Calculated properties

Ru(0001) surface with a 1/4 ML p(2×2) oxygen adlayer in hcp hollow sites, surface Ru atom (bonded to H and 9 Ru, and to Al of the adsorbate; 1.2 Å below the adsorbate-free surface's top heavy atom; one of 2 alike) beside reacted AlH3(NMe3) (split into C3H11AlN (on O and Ru) and H (on Ru)), adsorbed at a surface density of 0.99 × 10¹⁴ per cm²
functional: PBEsol ΔSCF on r2SCAN+rVV10 geometries
remark: its lab check passed, but had no case like this; other products may be lower
core-level Ru 3d5/2 binding energy (from the Fermi level, calibrated to one measured line): 279.71 eV
core-level Ru 3d5/2 binding-energy shift (relative to the substrate's own line): -0.28 eV